According to PBEsol ΔSCF on r2SCAN+rVV10 geometries, an O atom (in C3H7O2Si; bonded to C; accepting 2 H bonds from O) of the adsorbed product of the step O-SiMe2(NMe2)* + HCOOH → O-SiMe2(O2CH)* + HNMe2 (earlier: SiMe2(NMe2)2 binds at O-H and loses NMe2 as HNMe2) on α-cristobalite SiO2(101) with 4.9 single silanols per nm² (coverage 0.61 per nm²) (remark: its lab check passed, but had no case like this; the product may have lower forms) has an O 1s binding energy (referenced to the vacuum level of the adsorbate-free surface, calibrated to one measured line) of 538.87 eV and an O 1s core-level shift with respect to the substrate line of 0.93 eV.

At the optB86b-vdW on r2SCAN geometries level, Co migration by the vacancy mechanism in TiB2 (P6/mmm) (on Ti's site, paired with a vacancy of Ti, rich limits set by the pure elements or spontaneous vacancies, ignoring other compounds) (remark: the same calculation in r2SCAN missed its lab check; may not be converged with the cell's size; diffusion in real samples may be far faster) shows a Ti-rich activation energy for diffusion via equilibrium vacancies of 10.07 eV and a B-rich activation energy for diffusion via equilibrium vacancies of 6.78 eV.

At the r2SCAN+rVV10 level, a slab model of the orthorhombic Pca21 HfO$_{2}$ (100) surface (free-standing, 6 cation layers) (polar axis [001], HF-covered surfaces (1 HF/25 Å² each)) (remark: not checked against measurements) shows an average Bader charge per cation in cation layer 1 from each surface, both sides averaged of 2.66 e, an average Bader charge per cation in cation layer 2 from each surface, both sides averaged of 2.66 e and an average Bader charge per cation in cation layer 3 from each surface, both sides averaged of 2.66 e.

At the harmonic transition-state theory on RPBE//rev-vdW-DF2 level, the reaction Zr(N(CH3)2)* → Zr(CH3NCH2)* + H* on Si-terminated ZrSi2(021) (axes c < a < b) (remark: the barrier may be too low, as DFT didn't follow the whole path) shows a log10 k$_{f}$(200 °C) in s⁻¹ of 1.6, a log10 k$_{f}$(300 °C) in s⁻¹ of 3.4, a log10 k$_{f}$(400 °C) in s⁻¹ of 4.8 and a log10(k$_{rev}$/s⁻¹) at 300 °C, per site at unit coverages of 7.1.

At the harmonic transition-state theory on rev-vdW-DF2 level, the reaction of adsorbed Nb(CH$_{3}$O) with adsorbed H to give adsorbed Nb and adsorbed CH$_{3}$OH on the Si-terminated (10$\bar{1}$2) surface of NbSi$_{2}$ (remark: this method missed its lab check on barriers; the surface itself rearranges; a much lower path may exist) shows a log10(k$_{rev}$/s⁻¹) at 300 °C, per site at unit coverages of 9.1.

According to PBE0-D3(BJ)//ωB97X-D3(BJ), gaseous c-C3F6O (name: hexafluoropropylene oxide) (remark: not checked against measurements) has an IE_ad (rearranged cation structure) of 10.58 eV, an adiabatic electron affinity (AEA) for forming the rearranged anion of 1.78 eV and a vertical detachment energy (VDE) of the structurally rearranged anion of 4.84 eV.

At the HSE06 level, polar orthorhombic ZrO$_{2}$ (space group Pca2_1) with 3.12% of the cations replaced by In and 3.12% by Nb (zero pressure, one Zr$_{30}$InNbO$_{64}$ SQS) (remark: not checked against measurements) shows a B$_{VRH}$ of 200 GPa and a Hill-averaged shear modulus of 106 GPa.

According to DD-RSH-CAM, Cd at the Ga position in IGZO (ZnInGaO$_{4}$) (R3m, no. 160) (remark: a lower state may be missing; the carriers may be the host's own; a charge may not be stable; the host's gap may be too wide; this method missed its lab check) has a charge-state transition level (+1/0) referenced to the VBM of 0.58 eV and a charge-state transition level (+1/0) under the CBM of 3.88 eV.

At the r2SCAN on HSE06 geometries level, Zn at the In position in bixbyite diindium trioxide (charge +1, spin 1, on the In site with 6 O at a mean 2.19 Å, about C2 symmetry, nucleus: In with 6 O at 2.14 to 2.21 Å, 2.16 Å from the atom with the most spin, mean of 2 alike) (remark: a lower, rearranged state exists) shows a ¹¹⁵In nuclear quadrupole coupling constant of -79.8 MHz and an atomic spin population (Voronoi partitioning) of -0.009 electrons.

At the RPBE//r2SCAN+rVV10 level, the reaction HF(g) → HF(surface, split or whole) on AlN(10-10), with one OH on each top Al and one H on each top N, after adsorbing 8.6 HF per nm² (0.93 nm² cell) (remark: not checked against measurements; a rebuilt layer, which a real surface needn't reach; the starting surface has a lower form) shows an average reaction energy from zero to this coverage of -1.52 eV and a ΔE$_{r}$ averaged over the coverage interval starting at 6.5 nm⁻² and ending at this coverage of -0.81 eV.

According to rev-vdW-DF2//r2SCAN+rVV10, the reaction Mo(PhEt)2 → C16H19Mo* + H* (by C-H scission; Mo(PhEt)2 = bis(ethylbenzene)molybdenum) at a full inhibitor layer of pyridine (bound by pyridine → C5H4N* + ½ H2; 4.6 per nm²), less one molecule per cell, on bare Mo(110) (1.54 nm² cell) (remark: not checked against measurements; a spectator ligand has slipped on or left its metal; a structure isn't fully relaxed) has an apparent barrier (transition state vs. separated reactants) of 1.26 eV, a TS energy on the inhibited surface relative to that on the uninhibited surface, each at its best site of 4.35 eV and a final-state energy with products adsorbed, relative to reactants at infinite separation of -0.02 eV.

At the ωB97M-V//r2SCAN+rVV10 level, the etch step *Ga + *OH + HBr(g) → *Ga-Br + H2O(g) (HBr turning OH into H2O) on GaAs(110), with one OH on each top Ga and one H on each top As (1.35 nm² surface cell) (remark: not checked against measurements; a higher saddle may lie on the way; the saddle covers only a later part of the step; the surface is metastable, as it has a lower form) shows an activation barrier relative to the initial state of -0.01 eV, an energy of the transition state relative to the isolated reactants of -0.88 eV and an overall energy barrier, desorption included (largest energy rise from any state to any later state) of 0.41 eV.

According to PBEsol, zinc blende AlN with Sc on 66.7% of the cation sites (stress-free, one quasi-random Sc32Al16N48 cell) (remark: not checked against measurements) has an energy relative to the rock salt phase of 374.7 meV per formula unit.

At the PBEsol level, W diffusing interstitially in diamond-cubic germanium (path: the lowest for long-range travel, charge 0) (remark: a change of spin could lower the barrier; a rival form or path lies close; the same calculation in r2SCAN missed its lab check) shows a lowest principal value of the elastic dipole difference, saddle point minus orientation-averaged ground state (positive = expansive) of 4.5 eV, a middle principal value of the elastic dipole difference between the transition state and the orientational average of the ground state, positive for expansion of 5.1 eV and a ΔP$_{max}$, largest principal elastic dipole of the transition state after subtracting the orientation-averaged ground-state dipole (positive for dilatation of the crystal) of 14.3 eV.

According to scalar-relativistic ωB97M-V, an isolated Ca⁰–Ti⁰ atom pair (lowest state found, impact parameter b = 0, vs. E$_{cm}$) (remark: not checked against measurements) has an apsis of the collision at 1000 eV of 0.4826 Å and an apsis of the collision at 3000 eV of 0.3207 Å.

According to r2SCAN-D4//ωB97X-D3(BJ), S⁻ formation from gas-phase RuS by electron attachment with loss of atomic Ru (remark: not checked against measurements; an atom's spin-orbit lowering may be too small) has a 0 K thermochemical threshold energy of 2.24 eV.